Calculated properties

When Cu2Te [Cmcm] is calculated with PBEsol+D3, the density of states within about 0.4 eV of the Fermi level is 0.386 states/eV per atom.
We ran PBEsol on a neutral vacancy on the Be sublattice (10-fold site) in Ta2Be17 [R-3m] (38-atom cell) and found that its density of states within about 0.4 eV of the Fermi level is 0.192 states/eV per atom.
We ran HSE06 on a neutral Ag vacancy in Mg2AuAg [P4/mmm] (32-atom cell) and found that its density of states within about 0.4 eV of the Fermi level is 0.252 states/eV per atom.
We ran r2SCAN+SOC on Bi substituting for Sb (next to 3 Pt and 1 Sb) in IrPt3Sb8 [R-3] (6.25% Bi) and found that its density of states within about 0.4 eV of the Fermi level is 0.367 states/eV per atom.
When Au incorporated on the Fe sublattice in Co2FeW [P4/mmm] (1 in 8) is calculated with MS-PBEl, the density of states within about 0.4 eV of the Fermi level is 0.704 states/eV per atom.
When Nb incorporated on the Ti sublattice in ordered TiIn0.5Al0.5 [P4/mmm] (1 in 16) is calculated with r²SCAN, the density of states within about 0.4 eV of the Fermi level is 0.723 states/eV per atom.
When Pd incorporated on the Cu sublattice in CuHf4P [P4/mcc] (1 in 4) is calculated with SOGGA, the density of states within about 0.4 eV of the Fermi level is 0.804 states/eV per atom.
We ran r²SCAN on Al incorporated on the Ge sublattice (next to 1 Ga and 2 Ge) in Ga2Ca3Ge4 [C2/m] (1 in 12) and found that its density of states within about 0.4 eV of the Fermi level is 0.198 states/eV per atom.
When SnPt2La5 [Fmmm] is calculated with HSE06, the density of states within about 0.4 eV of the Fermi level is 0.752 states/eV per atom.
We ran LDA on a neutral vacancy on the Pt sublattice (site 3 of 3) in Pt3HfSe5Te3 [P3m1] (36-atom cell) and found that its density of states within about 0.4 eV of the Fermi level is 0.374 states/eV per atom.
We ran optB88-vdW on a neutral Y-on-Pb antisite defect in Pb3NiY5 [P63/mcm] (36-atom cell) and found that its density of states within about 0.4 eV of the Fermi level is 0.840 states/eV per atom.
When a neutral Pt vacancy in RhPt [P4/nmm] (32-atom cell) is calculated with PBEsol, the density of states within about 0.4 eV of the Fermi level is 1.483 states/eV per atom.
We ran r2SCAN+D3(BJ) on Sb incorporated on the Pt sublattice (site 4 of 4) in ordered PtS0.25Se1.75 [P3m1] (1 in 12) and found that its density of states within about 0.4 eV of the Fermi level is 0.185 states/eV per atom.
We ran rev-vdW-DF2 on a neutral Cu interstitial in Pt2S2SeTe [Cm] (36-atom cell) and found that its density of states within about 0.4 eV of the Fermi level is 0.288 states/eV per atom.
We ran r²SCAN on Si substituting for In in Ni3In [P63/mmc] (1 in 6) and found that its density of states within about 0.4 eV of the Fermi level is 0.857 states/eV per atom, its spin polarisation near the Fermi level is -36.08 % and its largest spin moment on one atom is 0.256 μB.
When P incorporated on the Te sublattice in BiLa2Te [R-3m] (1 in 7) is calculated with MS-PBEl, the density of states within about 0.4 eV of the Fermi level is 0.438 states/eV per atom.